{"compound": "gas-phase reaction Hf(N(CH3)2)4 + cyclo[CH2SiH2CH2SiH2] → Hf(CH2SiH2CH2SiH2N(CH3)2)(N(CH3)2)3", "system": "second reactant: a molecular model of a carbosilane ring of two Si; surface modeled: a low-k organosilicate", "method": "ωB97X-D3(BJ)", "remark": "the new group bends back onto the metal, which a surface may not allow", "Hirshfeld charge on the Hf in the product [e]": 0.65, "Hirshfeld charge on the Si at the reaction site in the product [e]": 0.37}
{"compound": "Si(100)-p(2×2) (clean, buckled dimers)", "system": "C atom (bonded to 3 H and Al) of intact adsorbed AlMeCl2, coverage 0.85 per nm²", "method": "PBEsol ΔSCF on r²SCAN+rVV10 geometries", "remark": "not checked against measurements; at best metastable, as a reacted form is lower", "core-level C 1s binding-energy shift (relative to C bonded to 3 H and Al in gaseous AlMeCl2) [eV]": -1.35}
{"compound": "gaseous MoO2F2", "system": "name: difluorodioxomolybdenum", "method": "B2GP-PLYP-D3(BJ)//ωB97X-D3(BJ)", "remark": "not checked against measurements", "vertical electron affinity [eV]": 0.74, "adiabatic electron affinity [eV]": 1.85, "anion vertical detachment energy [eV]": 2.44}
{"compound": "Cu3Al", "space_group": "Pmmn", "system": "Cu–vacancy pair on the Al sublattice, with the a axis shorter than b", "method": "r2SCAN", "remark": "this method missed its lab check on diffusion in compounds; its lowest form is Cu vacancy plus 2 × Cu on Al's site", "effective formation energy (stoichiometric crystal at 300 °C) [eV]": 1.66}
{"compound": "rutile TiO2", "space_group": "P42/mnm", "system": "vacancy of Ti, charge -1, spin 1/2, about C1 symmetry, nucleus: Ti with 6 O at 1.80 to 2.37 Å, 3.23 Å from the atom with the most spin", "method": "HSE06", "remark": "this charge is never the stable one; the state is in doubt", "net d spin on the atom (in its PAW sphere) [electrons]": -0.002}
{"compound": "the gas-phase reaction SiMe3(SiCl3) → SiMe3 + SiCl3", "method": "ωB97M-V//PBE0-D3(BJ)", "bond dissociation enthalpy at 298 K [kJ/mol]": 354.7, "Gibbs energy of reaction at 298 K and 1 bar [kJ/mol]": 300, "Gibbs energy of reaction at 500 K and 1 bar [kJ/mol]": 261, "Gibbs energy of reaction at 700 K and 1 bar [kJ/mol]": 222}
{"compound": "GaAl7N8", "space_group": "Cm", "system": "Na on Ga's site, an ordered alloy", "method": "HSE06", "emission width at 300 K (electron capture at charge -1) [eV]": 0.59}
{"compound": "Hf0.5Zr0.5O2 in the polar orthorhombic Pca2_1 structure with Y replacing 12.5% and Ge replacing 6.25% of the cations, charge-balanced by vacancies on 3.12% of the O sites", "system": "stress-free, one quasi-random Hf13Zr13Y4Ge2O62 cell, single domain, axis 1 the long one and 3 along the polarization as counted from fluorite", "method": "LDA", "remark": "not checked against measurements", "elastic constant C44 [GPa]": 54, "elastic constant C55 [GPa]": 65, "elastic constant C66 [GPa]": 97}
{"compound": "amorphous SiO2 with 4.1 OH/nm²", "system": "reaction [C4H10O2Si]H* + MoO2Cl2 → [C4H10O2Si]MoO2Cl* + HCl at a full inhibitor layer of butyltrihydroxysilane (bound by Si(nBu)(OH)3 + H* → SiC4H11O2* + H2O; 2.8 per nm²), less one molecule per cell,, 1.45 nm² cell", "method": "r²SCAN+rVV10", "remark": "an unconfirmed saddle; one patch of a glass that a learned potential made; the slab has a lower form", "reacting H-Cl distance at the transition state [Å]": 1.46, "reacting Mo-O distance at the transition state [Å]": 2.00, "reacting O-H distance at the transition state [Å]": 1.32, "reacting Mo-Cl distance at the transition state [Å]": 2.89}
{"compound": "reaction (CH3)2NNH2* → N(CH3)2* + NH2* on Ru(0001) precovered with 1.9 (EtCp) per nm²", "system": "1.59 nm² cell", "method": "harmonic transition-state theory on optB88-vdW//rev-vdW-DF2", "remark": "the same calculation in rev-vdW-DF2 missed its lab check on clean surfaces' barriers; may be too fast, as any rise to the separated fragments isn't counted", "log10 of the forward rate constant in s⁻¹ (200 °C)": 11.5, "log10 of the forward rate constant in s⁻¹ (300 °C)": 11.8, "log10 of the forward rate constant in s⁻¹ (400 °C)": 12.0}
{"compound": "isolated neutral B–Pt atom pair", "system": "lowest electronic state found, spin-unrestricted", "method": "scalar-relativistic MP2", "remark": "unlike r2SCAN's", "net number of unpaired spins (0.25 Å apart)": 1}
{"compound": "gas-phase dissociation BH(OEt) → B(OEt) + H", "method": "CCSD(T)//ωB97X-D3(BJ)", "remark": "not checked against measurements", "bond dissociation energy at 0 K [eV]": 2.30}
{"compound": "gas-phase reaction CH3C(CH3)NC(CH3)O → CH3C(CH3)NCO + CH3", "method": "a collision-limit estimate on CCSD(T)//PBE0-D3(BJ) with Lindemann falloff", "remark": "not checked against measurements", "log10 of an upper bound on the rate constant in s⁻¹ (300 °C, in 100 Pa of N2)": -9.4}
{"compound": "hydroxylated m-HfO2 (-111) surface, terminal OH density 2.3 nm⁻² and bridging OH density 2.3 nm⁻², following replacement of 4.6 OH nm⁻² by Cl", "system": "1.31 nm² cell", "method": "RPBE//r²SCAN+rVV10", "shift of the vacuum level from the unmodified surface (against the potential deep in the slab) [eV]": 1.05}
{"compound": "amorphous In-Ga oxide (In:Ga = 2:1)", "system": "nearest metal to an H on metal at an O vacancy holding one H (charge +1)", "method": "r²SCAN ΔSCF", "remark": "not checked against measurements; a learned potential made the glass; without the cell's charged background, about 0.2 eV higher per unit of positive charge; some sites include a lasting rearrangement of the glass", "core-level In 3d binding-energy shift (relative to its element's mean in the defect-free film, mean over 4 sites where that is In) [eV]": 0.08, "core-level In 3d binding-energy shift (relative to its element's mean in the defect-free film, lowest of 4 sites where that is In) [eV]": -0.30, "core-level In 3d binding-energy shift (relative to its element's mean in the defect-free film, highest of 4 sites where that is In) [eV]": 0.44}
{"compound": "Σ11 (113) symmetric tilt grain boundary about the [1-10] axis in fluorite CoSi2, with Ru substituting for Si", "system": "2.13 solute atoms per nm²", "method": "LAK + Landauer transport", "remark": "the same calculation in r2SCAN missed its lab check on pure metals' clean boundaries; may not be converged", "specific resistance added to the clean boundary's [fΩ m²]": -0.030, "specific resistance [fΩ m²]": 2.03, "mean electron reflection probability [%]": 61.8, "Landauer conductance per area [×10¹⁵ S/m²]": 0.3037}
{"compound": "bixbyite In2O3", "space_group": "Ia-3", "system": "In-site vanadium, C2-symmetric In site, charge +2, no free-carrier scattering, 1e20 defects/cm³", "method": "r²SCAN + T-matrix and Boltzmann transport", "remark": "this method missed its lab check on dopants that give free carriers; the defect's scattering is probably a little low", "reduction of the lattice thermal conductivity at 300 K [%]": 16, "added thermal resistivity at 300 K [m K/kW]": 14}
{"compound": "gaseous NbCl5⁻", "system": "doublet, anion of: niobium pentachloride", "method": "ωB97X-D3(BJ)", "zero-point energy [eV]": 0.159, "lowest harmonic wavenumber [cm-1]": 32, "highest harmonic wavenumber [cm-1]": 407}
{"compound": "the reaction CH3NH2* → CH3* + NH2* on Al/Ni-terminated NiAl(110)", "method": "r²SCAN+rVV10//rev-vdW-DF2", "remark": "not checked against measurements", "reaction energy (each species adsorbed separately) [eV]": 0.24}
{"compound": "conversion of CH3C(O)OOH and SiH3(GeH3) to CH3COOH and SiH3(OGeH3) in an aqueous medium", "system": "undissociated molecules at 1 mol/L in pure water, no explicit solvent", "method": "LC-ωPBE-D3(BJ)/SMD//B3LYP-D4", "remark": "checked against only a few measurements", "Gibbs energy of reaction at 25 °C [kJ/mol]": -424.8}
{"compound": "aqueous Y-O scission with OH⁻ as the etching species (YCl2(H2O)-OY(OH)2(H2O) cluster for Y2O3)", "system": "3 further explicit waters, etchant at 1 mol/L, hydrolysis", "method": "ωB97M-V/SMD//B3LYP-D4", "remark": "this method missed its lab check; in ωB97M-V/SMD it lies below a neighboring minimum, so is no barrier from that side; includes the metal's uptake of water; the metal may hold too few waters; forms with a further bridge, which can be much lower, were left out", "Gibbs energy of the transition state relative to the separated reactants (Y-O breaks, 25 °C) [kJ/mol]": -41.2}
{"compound": "slab model of the orthorhombic Pca21 Hf0.5Zr0.5O2 (100) surface (free-standing, 6 cation layers)", "system": "polar axis c, Hf and Zr in alternate planes, 1×2 cell, bare, doped with 1 Si for Hf per 51 Å² cell, dopants in the second cation layer at the face with the lower vacuum level before doping", "method": "LDA on r²SCAN+rVV10 geometries", "remark": "not checked against measurements; the doped film is only metastable", "solution energy (taking up α-cristobalite and giving off monoclinic HfO2) [eV per Si]": 0.272, "change on doping in the vacuum-level step (face with the higher vacuum level before doping minus face with the lower vacuum level before doping) [eV]": -0.06}
{"compound": "regular Zn-O bond near the a-Al2O3/a-InGaZn4O7 interface", "system": "0.1 Å into the amorphous InGaZn4O7 from interface 2, total charge 0, reaction: Zn-O + H2O → Zn-OH + H-O", "method": "HSE06", "remark": "one path at one site in one model; the bonds that change differ from those named; an end point may not be fully relaxed; not checked against measurements", "energy of the initial state relative to the neutral site alone and H2O in the gas [eV]": 0.45}
{"compound": "the aqueous cleavage of the Y-O bond of Y(OH)2(H2O)-OSi(OH)3 (a cluster model of a silicate of Y) by water", "system": "3 further explicit waters, in pure water, hydrolysis", "method": "ωB97M-V/SMD//B3LYP-D4", "remark": "this method missed its lab check; includes the metal's uptake of water; the metal may hold too few waters; forms with a further bridge, which can be much lower, were left out", "Gibbs energy of the reactant complex relative to the separated reactants (25 °C) [kJ/mol]": -44.2, "Gibbs energy of the transition state relative to the separated reactants (Y-O breaks, 25 °C) [kJ/mol]": 4.3, "Gibbs energy of the product complex relative to the separated reactants (25 °C) [kJ/mol]": -25.2}